Task: estimate the r2SCAN+rVV10 result for a Pt(100)/trigonal La2O3(01-11) junction, lattice match 4 (remark: this method failed a lab check: work of separation).
Answer: ideal work of separation 1.51 J/m2

Task: estimate the r2SCAN+rVV10 result for Fm-3m KF(100) on R3m KBrO3(11-20).
Answer: ideal work of separation 0.288 J/m2, minimum interfacial distance 2.60 angstrom and interface dipole potential -1.14 eV

Q: What does r2SCAN+rVV10 give for an Os(10-10)/BiTi8O7(010) junction?
A: The ideal work of separation is 3.81 J/m2, the minimum interfacial distance is 2.49 angstrom and the Φ(Os) − Φ(BiTi8O7) is 1.99 eV.

Q: What does r2SCAN+rVV10 give for a GaS(0001)/PtS(110) junction, lattice match 3?
A: The ideal work of separation is 0.320 J/m2, the minimum interfacial distance is 2.47 angstrom and the interface dipole potential is -0.678 eV.

Task: estimate the r2SCAN+rVV10 result for a HfRu(110)/B4C(010) junction (remark: this method failed a lab check: work of separation).
Answer: ideal work of separation 4.19 J/m2

Q: What does r2SCAN+rVV10 give for an In(101)/CaI2(0001) junction (remark: this method failed a lab check: work of separation)?
A: The ideal work of separation is 0.215 J/m2.

Q: What does r2SCAN+rVV10 give for a bcc W(110)/Cu(110) junction, lattice match 2?
A: The ideal work of separation is 4.25 J/m2, the minimum interfacial distance is 2.54 angstrom and the Φ(W) − Φ(Cu) is 0.528 eV.

Q: What does r2SCAN+rVV10 give for a TaC(100)/Re(10-10) junction?
A: The ideal work of separation is 3.79 J/m2, the minimum interfacial distance is 2.18 angstrom and the Φ(TaC) − Φ(Re) is -1.15 eV.